Computed values

## H-decorated N dangling bond at an Si–N–Si site close to the Si4O5N2-on-Si(001) interface, 4.5 Å into the a-Si4O5N2 from interface 2
DFT (r2SCAN) results
remark: one site in one model; this method missed its lab check
d(N-H), q = 0: 1.012 Å
ωe of the N-H stretch, charge state 0: 3558 cm^-1
anharmonic N-H stretch wavenumber, charge state 0: 3417 cm^-1
harmonic vibrational frequency of the N-D stretch, charge 0: 2600 cm^-1
anharmonically corrected N-D stretch wavenumber for charge state 0: 2524 cm^-1